First-principles data

When Ca8Y (space group I4/mmm) is calculated with r²SCAN, the ΔEf is 0.05 eV/atom.